{"formula": "adsorbate-free Rh(111)", "case": "surface Rh atom (bonded to 9 Rh, and to Ru of the adsorbate; level with the adsorbate-free surface's top heavy atom; one of 3 alike) beside intact adsorbed RuCp2, coverage 1.01 per nm²", "xc": "RPBE ΔSCF on r2SCAN+rVV10 geometries", "remark": "its lab check passed, but had no case like this; partly dissociated, with a bond stretched by over 18%; at best metastable, as a reacted form is lower", "core-level Rh 3d5/2 binding energy (from the Fermi level, calibrated to one measured line) [eV]": 307.04, "core-level Rh 3d5/2 binding-energy shift (relative to the substrate's own line) [eV]": -0.18}